Simulation summary

Crystal, System, Method, Remark, Result
amorphous form of InGaZnO₄, "In atom (bonded to 6 O; 3.20 Å from the defect) at interstitial H (charge -1; as H on metal; nearest metals Ga at 1.6 Å, Zn at 2.9 Å, Ga at 3.2 Å, In at 3.2 Å and Ga at 3.3 Å)", LAK on r2SCAN geometries, "such values missed their lab check, which had only other elements; a learned potential made the glass; usually not the lowest form at this charge", ¹¹⁵In nuclear quadrupole coupling constant (C_Q) 403 MHz
"chlorine-modified α-quartz SiO₂(0001), obtained from the bare siloxane-terminated surface by replacing 3.5 O/nm² with 2 Cl apiece", lateral cell area of 1.44 nm², r2SCAN+rVV10, "a rebuilt layer, which a real surface needn't reach; from a provisional projection", "average ICOHP per intact Si–O backbond prior to modification, for raised surface Si coordinated to 1 added Cl -9.12 eV; avg. intact Si-O back-bond ICOHP (after modification, lifted surface Si bonded to 1 added Cl) -8.78 eV"